Crystal & Space group & System & Method & Remark & Result \\
\hline
MoSeS & P-3m1 & neutral Mo vacancy (next to 6 Se), 36-atom cell & r²SCAN+D3(BJ) & - & mean outward displacement of first-shell atoms from the defect site -0.027 Å; displacement d_max of the most displaced host atom 0.039 Å \\
Ba2 Ca1 Ir1 O6 & Fm3̄m, no. 225 & La_Ba, 1 of 6 replaced & SevenNet-0 (machine-learned potential) & - & substitution energy -2.09 eV \\
Se4 Sn1 Ta1 & C2/m, no. 12 & isolated sheet, 1-layer & PBE+D3(BJ) & - & theoretical bandgap 0.00 eV \\
Cd3 S1 Se2 & Imm2, no. 44 & - & HSE06@PBE & - & theoretical bandgap 1.53 eV \\
Cu2As & P4/nmm & (100) surface, 7.5 Å film & r²SCAN+rVV10 & doubtful: it includes the strain energy of another functional's geometry & surface energy per unit area 1.18 J/m^2 \\
N1 Ta1 Zr1 & P4/nmm, no. 129 & (100) face, 7.7 Å thick & PBEsol & - & surface energy per unit area 2.38 J/m^2 \\
cubic tricesium hexafluoroaluminate & - & (110) face, 6.5 Å thick & r²SCAN+rVV10 & - & ionization energy 6.62 eV \\
Al1 In1 N4 Sc2 & Pmmm, no. 47 & - & LDA & - & incompressibility 223 GPa \\
Cu3VSe2S2 & Cmm2 & - & PBE & - & density ρ 4.532 g cm⁻³; mean nearest-neighbor separation 2.284 Å; a-axis length 7.686 Å; b-axis length 7.982 Å; c lattice constant 5.538 Å; average bond length from S to its 4 closest atoms 2.278 Å \\
Ag1 Cu1 Hg1 I4 & P222, no. 16 & In_Hg, 1 of 4 replaced & PBE & - & a-axis length 6.276 Å; b-axis length 6.491 Å; c lattice constant 6.497 Å; average distance from the dopant site to its 4 nearest neighbors 3.006 Å; relative change in mean atomic volume 1.190 % \\
ZrTiSi4 & F222 & neutral Ti-on-Zr antisite, 36-atom cell, from the pure elements & SevenNet-0 (machine-learned potential) & - & defect formation enthalpy ΔHf -0.08 eV \\
orthorhombic barium diiodide & Pnma, no. 62 & (010) face, 5.4 Å thick & HSE06@PBE & - & theoretical bandgap 5.19 eV \\